Simulation summary

We ran r²SCAN+rVV10 on W<sub>3</sub>NbS<sub>4</sub>Te<sub>4</sub> (Pm, no. 6) (ε<sub>biax</sub> = -1.2% in the (010) plane) and found that its DOS within ~0.4 eV of E<sub>F</sub> is 0.316 states/eV per atom.
When Ca2CoVO6 (P4/mmm) is calculated with SevenNet-0 (machine-learned potential) (remark: without LO-TO splitting), the highest optical phonon frequency at Γ is 635 cm⁻¹.
We ran GGA-PBEsol on BaSrNBr (R3m, no. 160) (+1.2% [0001] uniaxial strain) and found that its a-axis length is 3.976 Å, its lattice parameter c is 23.08 Å, its density ρ is 5.026 g/cm³, its nearest-neighbor distance averaged over all atoms is 2.817 Å, its minimum first-shell distance around Br is 3.205 Å and its longest Br–neighbour distance in the first coordination sphere is 3.488 Å.
When ZrTiSi<sub>2</sub> (P-6m2, no. 187) is calculated with PET-OMAD-S (machine-learned potential), the G<sub>VRH</sub> is 65.73 GPa, the Hill-averaged Young's modulus is 167.3 GPa, the stiffness matrix element C11 is 178.8 GPa, the stiffness matrix element C12 is 95.92 GPa, the stiffness matrix element C13 is 91.58 GPa and the stiffness matrix element C33 is 189.9 GPa.
We ran GGA-PBEsol on TaCuAl (Amm2) (at 2 GPa) and found that its calculated band gap is 0.00 eV.
We ran MACE-MPA-0 (machine-learned potential) on NaAgSe (P4/nmm, no. 129) (ε<sub>biax</sub> = -0.75% in the (001) plane) and found that its lowest zone-center optical phonon frequency (negative if imaginary) is 61.68 cm⁻¹.
We ran rev-vdW-DF2 on Pb8SSe7 (Amm2) (+2% uniaxial strain along [100]) and found that its average volume per atom is 29.5 Å3/atom.
When ordered In0.5Ga0.5AlO3 (No. 8) (-1% biaxial strain parallel to (010)) is calculated with SevenNet-0 (machine-learned potential), the lowest zone-center optical phonon frequency (negative if imaginary) is 92.40 cm⁻¹.
We ran SevenNet-0 (machine-learned potential) on Ba<sub>2</sub>PbSnO<sub>6</sub> (P4/mmm, no. 123) and found that its bulk modulus B is 115 GPa.
When LaLuSc<sub>2</sub>O<sub>6</sub> (R32, no. 155) (cell parameters taken from LaLuIn<sub>2</sub>O<sub>6</sub>) is calculated with GGA-PBEsol, the electron effective mass m* is 0.62 mₑ.
We ran GGA-PBE on BaLaCd<sub>10</sub> (Pmmm, no. 47) and found that its DOS within ~0.4 eV of E<sub>F</sub> is 0.537 states/eV per atom.
When PbSnSe<sub>2</sub> (R-3m, no. 166) is calculated with GGA-PBE, the lowest zone-center optical phonon frequency (negative if imaginary) is 12.41 cm⁻¹.
When NiCuAl2 (P4/mmm) (+2.4% biaxial strain in the (001) plane) is calculated with PW91, the DOS within ~0.2 eV of E<sub>F</sub> is 0.263 states/eV per atom, the mean Fermi velocity ⟨v<sub>F</sub>⟩ is 8.701 10⁵ m/s, the strain energy is 5.854 meV atom⁻¹ and the average in-plane stress (tensile positive) is 2.765 GPa.
When K<sub>2</sub>TaNbO<sub>6</sub> (P4/mmm, no. 123) (+4.5% [100] uniaxial strain) is calculated with DFT-LDA, the lattice parameter c is 7.857 Å, the density ρ is 5.835 g/cm³, the nearest-neighbor distance averaged over all atoms is 2.146 Å, the minimum first-shell distance around O is 1.964 Å, the longest O–neighbour distance in the first coordination sphere is 2.065 Å and the mean strain normal to the load axis is -0.612 %.
We ran r²SCAN on ScAlP<sub>2</sub> (P3m1, no. 156) (external pressure of 4 GPa) and found that its average volume per atom is 22.2 Å3/atom.
We ran vdW-DF-cx on AgCu<sub>3</sub>O<sub>2</sub> (R-3m, no. 166) (remark: without LO-TO splitting) and found that its highest optical phonon frequency at Γ is 624 cm⁻¹.
We ran DFT-LDA on CsCdClI<sub>2</sub> (Pmmm, no. 47) (ε<sub>biax</sub> = -1% in the (010) plane) (remark: doubtful) and found that its electron effective mass m* is 0.41 mₑ.
We ran GGA-PBE on C14 NbMn<sub>2</sub> (-1% [11-20] uniaxial strain) and found that its lattice parameter c is 7.911 Å, its density ρ is 8.549 g/cm³, its nearest-neighbor distance averaged over all atoms is 2.500 Å, its minimum first-shell distance around Mn is 2.309 Å, its longest Mn–neighbour distance in the first coordination sphere is 2.472 Å and its mean strain normal to the load axis is 0.368 %. Experiment gives unstrained NbMn2 (C14, P63/mmc) a = 4.88, c = 7.98 Å.
We ran GGA-PBEsol on Mn<sub>2</sub>FeCo (Immm, no. 71) (ε<sub>biax</sub> = +1.6% in the (001) plane) and found that its a-axis length is 2.768 Å, its cell length b is 4.011 Å, its lattice parameter c is 7.888 Å, its density ρ is 8.517 g/cm³, its nearest-neighbor distance averaged over all atoms is 2.405 Å and its minimum first-shell distance around Fe is 2.400 Å.
We ran r²SCAN+D3(BJ) on Mo<sub>2</sub>Re<sub>2</sub>SSe<sub>7</sub> (P3m1, no. 156) (external pressure of 6 GPa) and found that its a-axis length is 3.209 Å, its lattice parameter c is 24.42 Å, its density ρ is 8.760 g/cm³, its nearest-neighbor distance averaged over all atoms is 2.481 Å, its minimum first-shell distance around Re is 2.489 Å and its longest Re–neighbour distance in the first coordination sphere is 2.513 Å.
When TiTaO<sub>4</sub> (Cmmm, no. 65) is calculated with GGA-PBEsol, the average volume per atom is 11.1 Å3/atom.
We ran GGA-PBEsol on moissanite-6H (carborundum) (ε<sub>biax</sub> = +2% in the (0001) plane) (remark: doubtful: the result may have an error that comes from the set-up or the analysis) and found that its electron effective mass m* is 0.45 mₑ. In experiments on unstrained SiC (6H, P63mc), the electron mass is 0.69 m_e.
We ran GGA-PBEsol on Sn5Ge11 (P3m1) (at 2 GPa) and found that its average volume per atom is 25.6 Å3/atom.
We ran GGA-PBEsol on W<sub>3</sub>MoTe<sub>8</sub> (P-6m2, no. 187) (-1.2% [11-20] uniaxial strain) and found that its hole effective mass m<sub>h</sub>* harmonically averaged over directions is 0.511 mₑ.
When YIn<sub>2</sub>Ga<sub>9</sub>N<sub>12</sub> (P1, no. 1) ((010)-plane biaxial strain: +3%, cell clamped out of plane) is calculated with GGA-PBE, the nearest-neighbor distance averaged over all atoms is 2.023 Å, the minimum first-shell distance around In is 2.141 Å and the longest In–neighbour distance in the first coordination sphere is 2.240 Å.
When PdNi<sub>3</sub> (C2/m, no. 12) is calculated with MEAM (force field), the average volume per atom is 12.1 Å3/atom.
When Ga<sub>2</sub>B<sub>3</sub>N<sub>4</sub>As (R3m, no. 160) is calculated with PBE+D3, the DOS within ~0.2 eV of E<sub>F</sub> is 0.134 states/eV per atom.
When GaAlP<sub>2</sub> (P3m1, no. 156) is calculated with GGA-PBEsol, the formation enthalpy is -0.49 eV per atom.
We ran RPBE on potassium metatantalate (KTaO<sub>3</sub>) (R-3, no. 148) and found that its electron effective mass m* is 3.06 mₑ. Measurements on KTaO3 (Pm-3m) find an electron mass of 0.5 m_e (density-of-states, degenerate n-type, Schottky barrier tunnelling).
We ran DFT-LDA on Ba<sub>4</sub>TeSe<sub>3</sub> (Pm-3m, no. 221) and found that its average volume per atom is 36.1 Å3/atom.
We ran GGA-PBEsol on Mg<sub>6</sub>ZnO<sub>7</sub> (R-3m, no. 166) (uniaxial [11-20] strain of +2%, laterally clamped) and found that its electron effective mass m* is 0.40 mₑ.
When SnZnO<sub>2</sub> (Pm, no. 6) is calculated with PBE+D3(BJ), the calculated band gap is 0.24 eV.